| compound | symmetry | functional | result |
|---|---|---|---|
| CdZnAsH | R-3m | MACE-MPA-0 (machine-learned potential) | volume per atom 17 Å^3/atom |
| PtCuGaIn | F-43m | mBEEF | average DOS within approximately ±0.2 eV of the Fermi level 0.236 states/eV per atom; ⟨vF⟩ 11.23 10⁵ m/s |
| RbIF | I4/mmm | AFQMC | cohesion energy 2.945 eV/atom |
| Ca₂Zn₃S₃Te₂ | R3m, No. 160 | r2SCAN+rVV10 | volume per atom 27 Å^3/atom |